Computed values

NaGeSb (P63mc, No. 186) was studied in PET-OMat-S (machine-learned potential), where its mean atomic volume equals 29 A^3/atom.
Within HSE06, Ge substituting for V in Y2V2O7 (Fd-3m) (1 in 8) is found to have an average DOS within approximately ±0.4 eV of the Fermi level of 0.000 states/eV per atom, a total magnetic moment per cell of 7 μ_B and a highest spin magnetic moment among all atomic sites of 0.887 μ_B.
Within r2SCAN, a neutral B vacancy defect (VB) (site 1 of 2) in InB4Sb5 (Cm, No. 8) (supercell of 30 atoms) is found to have an average DOS within approximately ±0.4 eV of the Fermi level of 0.155 states/eV per atom.
Within LDA, ordered Na2Cd0.5Hg0.5SnSe4 (P-42m, No. 111) (remark: doubtful: it includes the strain energy of another functional's geometry) is found to have a heat of formation of -0.6 eV/atom.